formula & case & functional & remark & defect-induced W 4f XPS binding energy shift in the initial-state approximation for the one atom of the lower-valued of 2 types located 2.6 Å from the center of the defect [eV] & defect-induced ΔE$_B$(W 4f) (initial state, one atom 2.6 Å from the defect center, higher of 2 distinct values there) [eV] & defect-induced initial-state Hf 4f core-level shift for one atom 2.7 Å from the defect center [eV] & defect-induced O 1s XPS binding energy shift in the initial-state approximation for the one atom of the lower-valued of 2 types located 2.8 Å from the center of the defect [eV] & defect-induced ΔE$_B$(O 1s) (initial state, one atom 2.8 Å from the defect center, higher of 2 distinct values there) [eV] & defect-induced initial-state Hf 4f core-level shift for one atom 3.0 Å from the defect center [eV] \\
\hline
W(110)/m-HfO$_2$(010)/W(110) (+5.6 O/nm²) & Cl on O's site (2.1 Å into the monoclinic HfO2(010) from the electrode's outer plane; nearest its centre are Cl at 0.0 Å, W at 2.6 Å and W at 2.6 Å) in a stack & PBEsol on r2SCAN geometries & atoms' shifts narrowly missed their lab check; one small model of the interface; includes a wider rearrangement of the stack; atoms move off their sites & -0.48 & -0.01 & 0.21 & -0.63 & -0.16 & 0.48 \\